Computed values

At the MACE-MPA-0+D3(BJ) (machine-learned potential) level, CaBa2NSb (P4/mmm, #123) (remark: doubtful: the cell and its end members may not have kept one structure) shows an alloy formation enthalpy from the Pm-3m parent compounds Ca3NSb and Ba3NSb of 79.92 meV per atom.